Computed values

Si dangling-bond defect backed by Ge, O and Si, one each, near the interface of HfO₂/SiO₂ on Si₀.₇₅Ge₀.₂₅(001) strained to Si, 0.6 Å into the Si0.75Ge0.25 from interface 1, the upper (001) face of Si0.75Ge0.25 against SiO2, total charge 0, reaction: Si-H + H2S → Si-SH + H2
functional: RPBE
remark: one path at one site in one model; an end point may not be fully relaxed; the reactants have a lower arrangement; not checked against measurements
E(initial) w.r.t. isolated passivated site (q = 0) + gas-phase H₂S: -0.22 eV